formula  space group  functional  maximum PM-phase persistent d-shell moment [Bohr magnetons]  largest unscreened (instantaneous) d-shell local moment [Bohr magnetons]  m*/m_band
LaRu2In2B  P4/mmm  PBEsol+DMFT  0.092  1.485  1.110